First-principles data

| Compound | Symmetry | Theory | Mean density of states in a window of roughly ±0.4 eV centred on E<sub>F</sub> [states/eV per atom] |
|---|---|---|---|
| MgHfZnCd | Amm2, orthorhombic | SG4 | 0.399 |